SbOCl (C2/m) / r2SCAN+rVV10 / density 4.45 g/cm³ / energy above competing phases 8 meV/atom / cohesive energy 3.65 eV/atom [measured: SbOCl (P21/c): density 4.31 g/cm³ (directly measured density)]
LaGe5 (Immm, No. 71) / DFT (r2SCAN) / density 6.56 g/cm³ / energy above competing phases 115 meV/atom / cohesive energy 4.15 eV/atom / states at Fermi level 0.43 per eV per atom
Tl4BaV2O8 (I422, No. 97) / DFT (r2SCAN) / density 6.60 g/cm³ / energy above competing phases 165 meV/atom / cohesive energy 4.77 eV/atom
PoO2 (polonium(IV) oxide) (Fm-3m, No. 225) / DFT (r2SCAN) / density 9.87 g/cm³ / cohesive energy 3.63 eV/atom [measured: density 8.9 g/cm³ (cubic, 298 K)]
corundum-type chromic oxide / r2SCAN+U / density 5.20 g/cm³ / energy above competing phases -171 meV/atom [measured: density 5.21 g/cm³ (corundum)]
Ba2NCl (R-3m, No. 166) / r2SCAN+rVV10 / density 4.93 g/cm³ / energy above competing phases -54 meV/atom / cohesive energy 4.30 eV/atom
In2NbS2 (R3m, No. 160) / DFT (r2SCAN) / density 5.78 g/cm³ / energy above competing phases -5 meV/atom / cohesive energy 4.27 eV/atom / states at Fermi level 0.25 per eV per atom
TaNbSe (P4/nmm, No. 129) / optB86b-vdW / density 10.42 g/cm³ / energy above competing phases -7 meV/atom / states at Fermi level 0.60 per eV per atom
LiCo2O4 (P2/m, No. 10) / DFT (r2SCAN) / density 4.90 g/cm³ / cohesive energy 4.67 eV/atom / states at Fermi level 0.227 per eV per atom
A15 Nb3Si (Pm-3n, No. 223) / DFT (r2SCAN) / density 7.70 g/cm³ / states at Fermi level 1.33 per eV per atom [measured: Nb3Si (hexagonal): density 7.8 g/cm³]
TaNbTe2I2 (C2/m) / r2SCAN+rVV10 / density 7.46 g/cm³ / energy above competing phases 23 meV/atom / cohesive energy 4.38 eV/atom / states at Fermi level 0.28 per eV per atom
Li2VO2 (P-3m1) / DFT (r2SCAN) / density 3.73 g/cm³ / energy above competing phases 100 meV/atom / cohesive energy 4.77 eV/atom